- monoclinic HfO2 (space group P21/c), Si on Hf's site next to Ta on Hf's site, charge 0, spin 1/2, about C1 symmetry, nucleus: O with 1 Ta at 2.04 Å and 2 Hf at 2.10 to 2.14 Å, 2.77 Å from the atom with the most spin: DD-PBE0 on HSE06 geometries Fermi contact hyperfine coupling a_iso of ¹⁷O -41.2 MHz, ¹⁷O dipolar hyperfine coupling T (A∥ = a_iso + 2T) -3.46 MHz, quadrupolar coupling constant χ of oxygen-17 -1.68 MHz, net unpaired spin inside the atomic Voronoi polyhedron 0.046 electrons